DFT results

rev-vdW-DF2 run on Mo(N(CH3)2)4 adsorbed on Si-terminated tetragonal MoSi2(112) precovered with 4.8 H per nm², in-plane cell area 1.65 nm² finished: nearest-neighbour distance from adsorbate Mo to surface Mo = 2.80 Å, closest Mo(ads)–Si(surf) contact = 2.89 Å, closest N(ads)–Si(surf) contact = 1.84 Å, longest Mo-N bond length in the adsorbate = 2.39 Å, longest C-N bond length in the adsorbate = 1.49 Å